At the PBE level, Ti3SiC2 (P63/mmc) shows a net magnetization of 0.00 Bohr magnetons per atom. At the r2SCAN level, TmCu₃Ag₂ (R3m) (remark: 4f moments left out) shows a net magnetization of 0.00 Bohr magnetons per atom. According to PBE, Hf3PtN (Pm-3m) has a net magnetization of 0.00 Bohr magnetons per atom. According to r2SCAN, BaMg2F6 (P63/mcm) has a net magnetization of 0.00 Bohr magnetons per atom. According to PBE, BCAO (BaCo₂(AsO₄)₂) (P1̄) has a net magnetization of 0.00 Bohr magnetons per atom. According to PBE, Ca₄LaSbAs₂ (I4/mcm) has a net magnetization of 0.00 Bohr magnetons per atom. According to r2SCAN, Gd₂AlGe₂H (P4/mbm) has a net magnetization of 0.00 Bohr magnetons per atom. At the rev-vdW-DF2 level, CuBr2 (I-4) shows a net magnetization of 0.00 Bohr magnetons per atom. At the HSEsol level, CsBi2Br7 (Pnma) shows a net magnetization of 0.00 Bohr magnetons per atom. According to r2SCAN, marcasite-type nickel diselenide (Pnnm) has a net magnetization of 0.00 Bohr magnetons per atom. According to r²SCAN+rVV10, CuMnOF₂ (P1̄) has a net magnetization of 0.80 Bohr magnetons per atom. According to r²SCAN+U, cobalt hexafluorosilicate (CoSiF₆) (R3̄) (remark: the magnetic order is undecided) has a net magnetization of 0.00 Bohr magnetons per atom. At the r2SCAN level, K3B6O10Cl (R3m) shows a net magnetization of 0.00 Bohr magnetons per atom. According to r2SCAN, CsBiOF₂ (Pnma) has a net magnetization of 0.00 Bohr magnetons per atom. According to r2SCAN, Eu₂NiWO₆ (I4/m) has a net magnetization of 1.20 Bohr magnetons per atom. According to rev-vdW-DF2, HPO₂F₂ (Cmc2₁) has a net magnetization of 0.00 Bohr magnetons per atom. At the r2SCAN level, Cs₂Zn₃N₂S (Cc) shows a net magnetization of 0.00 Bohr magnetons per atom. At the r²SCANh level, Li5TiP3 (C2/c) shows a net magnetization of 0.00 Bohr magnetons per atom. According to r²SCAN+U, KTiF₅ (Imma) has a net magnetization of 0.00 Bohr magnetons per atom. At the r²SCAN+rVV10 level, CsNa5Te3 (P-3m1) shows a net magnetization of 0.00 Bohr magnetons per atom. According to r²SCAN+rVV10, Zr2TiSe2S4 (P-3m1) has a net magnetization of 0.00 Bohr magnetons per atom. At the r2SCAN level, YPdSb (P6₃mc) shows a net magnetization of 0.00 Bohr magnetons per atom. According to r2SCAN, CsHfTe₃ (P6₃/mmc) has a net magnetization of 0.00 Bohr magnetons per atom. According to r2SCAN, Ce₂Ni₂Sn₇As₉ (P3̄m1) (remark: the magnetic order is undecided) has a net magnetization of 0.07 Bohr magnetons per atom.